Calculated properties

WMoGeSi3 [Amm2] (-0.5% (100) biaxial strain) was studied in DFT-PBEsol, where its a-axis length equals 4.570 Å, its unit-cell parameter b equals 4.539 Å, its cell parameter along the c axis equals 7.869 Å, its ρ equals 8.885 g cm⁻³, its ⟨d_NN⟩ equals 2.596 Å and its d_min(Si–first shell) equals 2.571 Å.

Within AM05, Cs2TlBiF6 [Fm-3m] is found to have a hole effective mass (harmonic mean over directions) of 0.401 m0.

Within DFT-r2SCAN, B2 FeRh [Pm-3m] is found to have a Θ_D (elastic) of 417.4 K.

Within DFT-PBE, SnSi2CGe2 [Imm2] is found to have an enthalpy of formation of 0.43 eV atom⁻¹.

TiPtSi [Pnma] (-3% biaxial strain in the (001) plane) was studied in DFT-PBEsol (remark: without LO-TO splitting), where its highest Γ-point phonon frequency equals 467 cm-1.

Within DFT-PBEsol, Ba2Hf2Se3Te3 [P-6m2] (at 2 GPa) is found to have an electronic density of states near the Fermi level (within about 0.2 eV) of 0.306 states/eV per atom.

DyFeCo4 [P-6m2] (+0.5% biaxial strain in the (0001) plane) was studied in DFT-PBEsol, where its mean atomic volume equals 13.2 A^3/atom.

Within DFT-PBEsol, Cd4SeTe3 [Pmm2] is found to have an a-axis length of 4.525 Å, a unit-cell parameter b of 9.054 Å, a cell parameter along the c axis of 6.371 Å, a ρ of 5.798 g cm⁻³ and a ⟨d_NN⟩ of 2.728 Å.

CuPt-type Ga2AsSb (at the lattice parameters of Al2AsSb) was studied in DFT-PBE (remark: without LO-TO splitting), where its highest Γ-point phonon frequency equals 245 cm-1.

Within DFT-PBEsol, Li2Zn3Te4 [P-43m] (+0.8% (111) biaxial strain) is found to have a total energy per atom referenced to zero strain of 0.702 meV/atom and a mean biaxial stress (tension positive) of 0.569 GPa.

schreibersite (Fe3P) (under uniaxial strain of -0.5% in the [001] direction) was studied in DFT-PBEsol, where its average strain perpendicular to the loading direction equals 0.160 %.

Within DFT-PBE, Li2HfO3 [C2/m] (remark: doubtful: it includes the strain energy of another functional's geometry) is found to have an enthalpy of formation of -2.73 eV atom⁻¹. Experiment gives Li2HfO3 (monoclinic, C2/c) a formation enthalpy of -1774 kJ/mol (298 K).